{"compound": "interstitial C near the nitrided SiO2/4H-SiC(11-20) interface", "system": "amorphous SiO2 side of interface 2, depth 5.3 Å, bound to 1 O and 1 Si in the +2 charge state, 1 O and 2 Si in the -1 state", "method": "HSE06", "remark": "one site in one model; a metastable level; includes a wider rearrangement of the stack; this method missed its lab check; includes rebonding", "E_opt(+2 → +1) above E_V of 4H-SiC [eV]": 2.63, "reorganisation energy released in charge state +1 after vertical charge transition from +2 [eV]": 2.17, "ΔQ (+2/+1) [amu^½ Å]": 8.4}